Simulation summary

The (110) surface of MgRhSb in F-43m (6.6 Å film) was studied in r2SCAN+SOC, where its work function equals 4.27 eV. Ti_Hf in ZnCuRhHf in F4̄3m, cubic (substitution level 1/8) was studied in r2SCAN+D3(BJ)+SOC, where its density of electronic states g(E) within roughly 0.4 eV on either side of the Fermi level equals 0.598 states/eV per atom. Within DFT-LDA, TiSn2TaSe5S3 in Pm (remark: doubtful: it includes the strain energy of another functional's geometry) is found to have a TiSn₂TaS₈–TiSn₂TaSe₈ mixing energy (P2/m endmembers as reference) of -5.106 meV per atom. Within DFT-LDA, neutral V_Ni (site 1 of 2) in Al₆CuAgNi₂ in P3m1, trigonal (supercell of 40 atoms) is found to have a density of electronic states g(E) within roughly 0.4 eV on either side of the Fermi level of 0.225 states/eV per atom. Within r2SCAN meta-GGA, Sr_Ca in Ir₃RuCa₂Si₄ in P4̄m2, tetragonal (substitution level 1/8) is found to have a lattice constant a of 4.162 angstrom, a c lattice constant of 9.737 angstrom, a ⟨d_NN⟩ (dopant site, 18-fold coordination) of 3.261 angstrom and a relative change in mean atomic volume of 0.631 %. A (001)-oriented surface of AlHf₈ in I4/mmm, tetragonal (6.4 Å slab) was studied in optB88-vdW, where its density of electronic states g(E) within roughly 0.2 eV on either side of the Fermi level equals 1.120 states/eV per atom. Z-phase CrTaN in P4/nmm, tetragonal was studied in r2SCAN meta-GGA, where its lattice constant a equals 2.997 angstrom, its c lattice constant equals 7.382 angstrom, its volumetric mass density equals 12.37 g/cc, its ⟨d_NN⟩ equals 2.107 angstrom and its shortest nearest-neighbor distance equals 2.085 angstrom. Within r2SCAN meta-GGA, NiZr₈ in I4/mmm, tetragonal is found to have a density of electronic states g(E) within roughly 0.4 eV on either side of the Fermi level of 1.386 states/eV per atom. Within HSE06 hybrid DFT, Au_Si in K2NiF4-type Ca₂SiO₄ in I4/mmm, tetragonal (substitution level 1/5) is found to have a substitution energy E_sub of 11.69 eV. Neutral As_N in Mn₂CaNAs in Cmcm, orthorhombic (supercell of 30 atoms) was studied in r2SCAN meta-GGA, where its total magnetic moment per cell equals 0.000 μB and its maximum site-projected spin moment equals 3.451 μB. Within DFT (PBEsol), Co₃Cr in Pm3̄m, cubic (remark: doubtful) is found to have a magnetic moment of 0.12 μB per atom. H_O (site 3 of 3) in beta-SeO₂ in Pmc2₁, orthorhombic (substitution level 1/16) was studied in v2-sregTM, where its total magnetic moment per cell equals 1.004 μB and its maximum site-projected spin moment equals 0.331 μB.